Calculated properties

* a-InGaZnO₄ (low density, 5.53 g/cc), Zn atom (neighbours O at 1.92, 1.99 and 2.06 Å; H at 1.66 Å; nearest metal Zn at 3.21 Å; 1.66 Å from the defect) at an O vacancy holding one H (charge -1; as H on metal; the missing O was bonded to 1 In, 1 Ga and 2 Zn; nearest metals Zn at 1.9 Å, Ga at 1.9 Å, In at 2.3 Å, Zn at 2.4 Å and Ga at 3.5 Å): r²SCAN (remark: such values missed their lab check; a learned potential made the glass; it may ionize in a larger cell; metals trap two of the electrons, and in HSE06 such forms are almost never as stable as charge +1) ⁶⁷Zn quadrupolar coupling constant C_Q -13.9 MHz, asymmetry parameter of the nuclear quadrupole interaction 0.46